Simulation summary

According to PBEsol (partly with r2SCAN force constants) + T-matrix and Boltzmann transport, the oxygen monovacancy (V_O) in tetragonal germanium oxide (neutral defects, 1 × 10²⁰ cm⁻³, directionally averaged) (remark: the same calculation in r2SCAN missed its lab check; a lower structure may have been missed; this charge state may not be the stable one) has a lattice thermal conductivity reduction at 300 K of 32 % and an increase in thermal resistivity at 300 K of 10 m K/kW.
At the r2SCAN + T-matrix and Boltzmann transport level, Er on Ge's site in diamond-cubic Ge (space group Fd-3m) (charge +1, Er relaxed off the site, no free-carrier scattering, 1e20 defects/cm³) (remark: this method missed its lab check on dopants that give free carriers; rough, as its electronic state depends on the k-points; sensitive to a small gap between the defect's levels; its structure depends on the supercell's size) shows a lattice thermal conductivity reduction at 300 K of 61 % and an increase in thermal resistivity at 300 K of 26 m K/kW.